Calculated properties

r²SCAN+rVV10 gives Sn2TeSe (space group R3m) a volume per atom of 31 Å3/atom.